DFT results

[HSEsol] Nb3Si5C8 in P3m1: D(E) averaged from about 0.4 eV below to about 0.4 eV above E_F = 0.251 states/eV per atom
[PBEsol] YB4 in P4/mbm, Cl replacing B (site 2 of 3), on 1 of 32 sublattice sites: D(E) averaged from about 0.4 eV below to about 0.4 eV above E_F = 0.161 states/eV per atom
[HSE06] Ba3AgSb2O9 in P-3m1, neutral Ag-on-Sb antisite, periodic cell with 45 atoms (remark: doubtful: a missing or small moment may come from starting with too little spin, or none): D(E) averaged from about 0.4 eV below to about 0.4 eV above E_F = 0.119 states/eV per atom
[PBEsol] RhSn2 in Fm-3m, Al replacing Sn, on 1 of 16 sublattice sites: D(E) averaged from about 0.4 eV below to about 0.4 eV above E_F = 0.413 states/eV per atom
[AM05] TaCo in Cmcm: D(E) averaged from about 0.4 eV below to about 0.4 eV above E_F = 1.137 states/eV per atom
[optB86b-vdW] HfPd14Ag in P4/mmm: D(E) averaged from about 0.4 eV below to about 0.4 eV above E_F = 1.150 states/eV per atom
[vdW-DF-C09] PdAu in C2/m, Cu replacing Au, on 1 of 18 sublattice sites: D(E) averaged from about 0.4 eV below to about 0.4 eV above E_F = 0.932 states/eV per atom
[HSEsol] YNb2Pd9 in I4/mmm, neutral Pd vacancy (site 4 of 4), 24-atom cell: D(E) averaged from about 0.4 eV below to about 0.4 eV above E_F = 0.333 states/eV per atom
[r²SCAN+SOC] Sc3BiC in R-3m: D(E) averaged from about 0.4 eV below to about 0.4 eV above E_F = 0.650 states/eV per atom
[PBEsol] Ag3BiTe4 in C2/m, P replacing Te (next to 4 Ag and 2 Bi), on 1 of 12 sublattice sites: D(E) averaged from about 0.4 eV below to about 0.4 eV above E_F = 0.456 states/eV per atom
[r²SCAN+rVV10] Ti4MoCo3 in P4/mmm: D(E) averaged from about 0.4 eV below to about 0.4 eV above E_F = 0.945 states/eV per atom
[optB88-vdW] Hf2Ni9As in P4/mmm: D(E) averaged from about 0.4 eV below to about 0.4 eV above E_F = 0.435 states/eV per atom
[PBEsol] Ti2MnIr2NiAl2 in P-4m2: D(E) averaged from about 0.4 eV below to about 0.4 eV above E_F = 0.481 states/eV per atom
[PBEsol] Mg14ZrAl in Amm2: D(E) averaged from about 0.4 eV below to about 0.4 eV above E_F = 0.494 states/eV per atom
[optB88-vdW] Ta5Te2, 2D form: D(E) averaged from about 0.4 eV below to about 0.4 eV above E_F = 0.711 states/eV per atom
[WC] ScHf2Pt2 in P4/mbm, Ti replacing Sc, on 1 of 6 sublattice sites: D(E) averaged from about 0.4 eV below to about 0.4 eV above E_F = 0.964 states/eV per atom
[LDA] BaMg4GeSi2 in P4/mmm, neutral Ba vacancy, 32-atom cell: D(E) averaged from about 0.4 eV below to about 0.4 eV above E_F = 0.230 states/eV per atom
[LDA] Hf2Ti2CN3 in P4/mmm: D(E) averaged from about 0.4 eV below to about 0.4 eV above E_F = 0.362 states/eV per atom
[HSE06] Ag3AsO4 in P-43n, Al replacing Ag, doped with 16.7% aluminum: D(E) averaged from about 0.4 eV below to about 0.4 eV above E_F = 0.187 states/eV per atom
[OFR2] Mn2Fe4MgZnN2 in I4/mmm: D(E) averaged from about 0.4 eV below to about 0.4 eV above E_F = 0.725 states/eV per atom, spin polarization near E_F = -43.01 %, maximum spin magnetic moment on a single atom = 3.224 Bohr magnetons
[r2SCAN] Sr6AgCu in P-31c, Pt substituting for Ag, 1 in 4: D(E) averaged from about 0.4 eV below to about 0.4 eV above E_F = 0.846 states/eV per atom
[LDA] Mo2GaC MAX phase in P63/mmc: D(E) averaged from about 0.4 eV below to about 0.4 eV above E_F = 0.592 states/eV per atom
[r²SCAN+rVV10] FePtNi4 in P2/m: D(E) averaged from about 0.4 eV below to about 0.4 eV above E_F = 0.794 states/eV per atom, spin polarization near E_F = -65.13 %, maximum spin magnetic moment on a single atom = 3.280 Bohr magnetons
[MVS] Pd3Sn2S2 in I213, neutral Sn self-interstitial, periodic cell with 28 atoms: D(E) averaged from about 0.4 eV below to about 0.4 eV above E_F = 0.344 states/eV per atom
[optB88-vdW] MgSc2Ru4Al in P4/mmm, neutral Sc-on-Mg antisite, periodic cell with 32 atoms: D(E) averaged from about 0.4 eV below to about 0.4 eV above E_F = 0.945 states/eV per atom
[BEEF-vdW] NiCu6Zn in P4/mmm, neutral interstitial H atom, periodic cell with 32 atoms: D(E) averaged from about 0.4 eV below to about 0.4 eV above E_F = 0.333 states/eV per atom
[LDA] CuIn2Bi2 in C2/c, Ag replacing In, on 1 of 12 sublattice sites: D(E) averaged from about 0.4 eV below to about 0.4 eV above E_F = 0.403 states/eV per atom
[AM05] Sr2NiH5 in I4mm: D(E) averaged from about 0.4 eV below to about 0.4 eV above E_F = 0.246 states/eV per atom
[PBEsol] Ni2B in I4/mcm, Ag replacing Ni, on 1 of 16 sublattice sites: D(E) averaged from about 0.4 eV below to about 0.4 eV above E_F = 0.613 states/eV per atom
[vdW-DF-C09] HfNbSeTe3 in Pm, neutral Nb-site vacancy, periodic cell with 24 atoms: D(E) averaged from about 0.4 eV below to about 0.4 eV above E_F = 0.500 states/eV per atom
[TASK] MgTiNi4 in F-43m: D(E) averaged from about 0.4 eV below to about 0.4 eV above E_F = 0.774 states/eV per atom
[BLYP] MoWNi4Si6 in Pm: D(E) averaged from about 0.4 eV below to about 0.4 eV above E_F = 0.301 states/eV per atom, formation energy referenced to the Pmc21 phases of MoNi2Si3 and WNi2Si3 = -0.133 meV per atom